Ba<sub>4</sub>CuAgSb<sub>2</sub>O<sub>8</sub> (I4/mmm) was studied in SOGGA, where its D(E) averaged from about 0.4 eV below to about 0.4 eV above E<sub>F</sub> equals 0.330 states/eV per atom.

Within WC, Cu<sub>2</sub>C<sub>3</sub>S<sub>3</sub> (P-1) is found to have a D(E) averaged from about 0.4 eV below to about 0.4 eV above E<sub>F</sub> of 0.236 states/eV per atom.

Co<sub>3</sub>PdPt<sub>2</sub> (Amm2) (in the ferromagnetic phase) was studied in PBEsol, where its D(E) averaged from about 0.4 eV below to about 0.4 eV above E<sub>F</sub> equals 1.016 states/eV per atom, its near-E<sub>F</sub> spin polarization equals -62.14 % and its largest single-site spin moment (m<sub>max</sub>) equals 1.967 μ_B.

Within r²SCAN+SOC, Sc<sub>5</sub>NbRu<sub>8</sub>In<sub>2</sub> (P2/m) is found to have a D(E) averaged from about 0.4 eV below to about 0.4 eV above E<sub>F</sub> of 0.715 states/eV per atom.

RuPt (Pmma) (lattice fixed to that of FePt) was studied in optB88-vdW, where its D(E) averaged from about 0.4 eV below to about 0.4 eV above E<sub>F</sub> equals 1.336 states/eV per atom.

Within HSE06, Gd<sub>3</sub>AlO (P-4m2) is found to have a D(E) averaged from about 0.4 eV below to about 0.4 eV above E<sub>F</sub> of 0.437 states/eV per atom and a largest single-site spin moment (m<sub>max</sub>) of 7.113 μ_B.

Within r2SCAN, La<sub>8</sub>Pd<sub>2</sub>Ag (C2/m) is found to have a D(E) averaged from about 0.4 eV below to about 0.4 eV above E<sub>F</sub> of 1.018 states/eV per atom.

Within HSE06, NiWSe<sub>4</sub> (P2/c) (+1.5% strain along [100], no Poisson relaxation) is found to have a D(E) averaged from about 0.4 eV below to about 0.4 eV above E<sub>F</sub> of 0.459 states/eV per atom.

Within PBEsol+D3(BJ), Ga<sub>3</sub>B<sub>2</sub>SbN<sub>3</sub>As<sub>3</sub> (P31m) (at 4.5 GPa) is found to have a D(E) averaged from about 0.4 eV below to about 0.4 eV above E<sub>F</sub> of 0.208 states/eV per atom.

MnFe<sub>8</sub>Co<sub>3</sub>Pd<sub>4</sub> (P4mm) was studied in HSE06, where its D(E) averaged from about 0.4 eV below to about 0.4 eV above E<sub>F</sub> equals 0.292 states/eV per atom, its near-E<sub>F</sub> spin polarization equals -34.05 % and its largest single-site spin moment (m<sub>max</sub>) equals 3.441 μ_B.

Within r2SCAN, La18Ir3CoNi2 (P-1) is found to have a D(E) averaged from about 0.4 eV below to about 0.4 eV above E<sub>F</sub> of 1.175 states/eV per atom.

Zr<sub>3</sub>PdNi<sub>3</sub>As<sub>4</sub> (Pm) was studied in HSE06, where its D(E) averaged from about 0.4 eV below to about 0.4 eV above E<sub>F</sub> equals 0.181 states/eV per atom.

NbMo<sub>3</sub>S<sub>8</sub> (Imm2) was studied in optB88-vdW, where its D(E) averaged from about 0.4 eV below to about 0.4 eV above E<sub>F</sub> equals 0.293 states/eV per atom.

Within r2SCAN, Zr₂Ti₄TaMoGe₄ (I4mm, tetragonal) is found to have a D(E) averaged from about 0.4 eV below to about 0.4 eV above E<sub>F</sub> of 0.690 states/eV per atom, a modulus of rigidity (Hill average) of 63.13 GPa, a modulus of elasticity (Hill average) of 166.6 GPa, an elastic modulus C<sub>11</sub> of 271.9 GPa, an elastic modulus C<sub>12</sub> of 75.07 GPa and an elastic modulus C<sub>13</sub> of 98.82 GPa.

Within TM, YCoNi<sub>3</sub>Sn<sub>6</sub> (Cm) (-2% biaxial strain parallel to (001)) is found to have a D(E) averaged from about 0.4 eV below to about 0.4 eV above E<sub>F</sub> of 0.552 states/eV per atom.

Within PBEsol+SOC, Co<sub>2</sub>O<sub>3</sub> (Ia-3) (lattice fixed to that of Mn<sub>2</sub>O<sub>3</sub>) is found to have a D(E) averaged from about 0.4 eV below to about 0.4 eV above E<sub>F</sub> of 1.002 states/eV per atom, a largest single-site spin moment (m<sub>max</sub>) of 1.660 μ_B and a largest single-atom μ<sub>orb</sub> (magnitude) of 0.161 μ_B.

CuPdAu<sub>7</sub> (P-31m) was studied in TM, where its D(E) averaged from about 0.4 eV below to about 0.4 eV above E<sub>F</sub> equals 0.353 states/eV per atom.

ZrMoSn<sub>2</sub>S<sub>8</sub> (C2/m) (+1.2% uniaxial deformation along [100]) was studied in GAM, where its D(E) averaged from about 0.4 eV below to about 0.4 eV above E<sub>F</sub> equals 0.469 states/eV per atom.

BaSr3Au4Pb4 (C2/m) was studied in WC, where its D(E) averaged from about 0.4 eV below to about 0.4 eV above E<sub>F</sub> equals 0.548 states/eV per atom.

Within HSE06, ZrRuSi (Pnma) is found to have a D(E) averaged from about 0.4 eV below to about 0.4 eV above E<sub>F</sub> of 0.252 states/eV per atom.

Within r2SCAN, La<sub>2</sub>IrIn<sub>8</sub> (P4/mmm) (+1% uniaxial deformation along [110]) is found to have a D(E) averaged from about 0.4 eV below to about 0.4 eV above E<sub>F</sub> of 0.383 states/eV per atom, an E<sub>strained</sub> − E<sub>unstrained</sub> of 0.776 meV per atom and a uniaxial stress σ (positive in tension) of 0.879 GPa.

Within AM05, Hf<sub>2</sub>TaTiCr<sub>8</sub> (P-4m2) is found to have a D(E) averaged from about 0.4 eV below to about 0.4 eV above E<sub>F</sub> of 0.663 states/eV per atom.

MnNi<sub>5</sub>Cu<sub>6</sub> (Immm) was studied in r2SCAN, where its D(E) averaged from about 0.4 eV below to about 0.4 eV above E<sub>F</sub> equals 0.848 states/eV per atom, its near-E<sub>F</sub> spin polarization equals -44.71 % and its largest single-site spin moment (m<sub>max</sub>) equals 3.855 μ_B.

Pd8Ga6SnGe (R3) (+0.5% biaxial strain in the (0001) plane) was studied in BEEF-vdW, where its D(E) averaged from about 0.4 eV below to about 0.4 eV above E<sub>F</sub> equals 0.240 states/eV per atom, its E<sub>strained</sub> − E<sub>unstrained</sub> equals 0.429 meV per atom and its average in-plane normal stress (+ tensile, − compressive) equals 0.848 GPa.